We ran PBEsol on Pt3NiGeSi3 (space group Pm, monoclinic) (5 GPa) and found that its longest Ni bond length in the first coordination shell is 2.879 Å and its volume strain εV is -2.482 %.

We ran PBEsol on Ru5Ni3 (space group Pmm2, orthorhombic) (-3.6% (001) biaxial strain) and found that its longest Ni bond length in the first coordination shell is 2.700 Å and its ε⊥ (normal to the (001) plane) is 3.500 %.

When Mn3Ni3Sn2 (space group Amm2, orthorhombic) is calculated with PBEsol, the longest Ni bond length in the first coordination shell is 2.898 Å.

We ran LDA on Ni4Al2BiSb (space group Pm) (+1% uniaxial strain along [001]) and found that its longest Ni bond length in the first coordination shell is 3.038 Å and its average lateral strain is -0.356 %.

When Ni2CuAl3 (space group P4mm, tetragonal) (+2.4% axial strain in the [001] direction) is calculated with PBEsol (remark: doubtful), the longest Ni bond length in the first coordination shell is 3.016 Å.

We ran LDA on NiCrO4 (space group Cmcm, orthorhombic) (+0.8% (001) biaxial strain) and found that its longest Ni bond length in the first coordination shell is 1.970 Å and its ε⊥ (normal to the (001) plane) is -0.712 %.

When PdNi3SiGe3 (space group Pm, monoclinic) (+1.2% axial strain in the [100] direction) is calculated with LDA, the longest Ni bond length in the first coordination shell is 2.834 Å and the average lateral strain is -0.420 %.

When CoNi7Al8 (space group Pmmm, orthorhombic) (+1% (001) biaxial strain) is calculated with PBE, the longest Ni bond length in the first coordination shell is 2.516 Å and the ε⊥ (normal to the (001) plane) is -1.172 %.

We ran PBEsol on Ti3NiSi4 (space group Pm, monoclinic) (+1.5% (001) biaxial strain) and found that its longest Ni bond length in the first coordination shell is 2.847 Å and its ε⊥ (normal to the (001) plane) is -2.631 %.

When Pt7Ni (space group P2/m, monoclinic) (-2% (001) biaxial strain) is calculated with PBEsol, the longest Ni bond length in the first coordination shell is 2.724 Å and the ε⊥ (normal to the (001) plane) is 2.100 %.

We ran PBEsol on LiNiO2 (space group C2/m, monoclinic) (remark: doubtful) and found that its longest Ni bond length in the first coordination shell is 2.101 Å.

We ran LDA on NiAuSn8 (space group C222) (-1% biaxial strain in the (001) plane) and found that its longest Ni bond length in the first coordination shell is 2.672 Å and its ε⊥ (normal to the (001) plane) is 0.572 %.